DFT results

Task: estimate the r2SCAN+rVV10 result for Sr4YBi2AlO12 (P2_1/c).
Answer: magnetic moment 0.00 μB per atom

Q: What does DFT (r2SCAN) give for In8ZrRu(BO3)10 (P-1)?
A: The magnetic moment is 0.00 μB per atom.

Q: What does r2SCAN+rVV10 give for CsInB2N2 (P-6m2)?
A: The magnetic moment is 0.00 μB per atom.

Q: What does r2SCAN+rVV10 give for cadmium beryllium telluride (Cd2Be5Te7) (I-4m2)?
A: The magnetic moment is 0.00 μB per atom.